Computed values

Compound & Symmetry & System & Functional & net spin moment [μ_B/atom] \\
\hline
AmRbO2F2 & #166 & (11-20) face, 6.3 Å film & LDA+U & 0.67 \\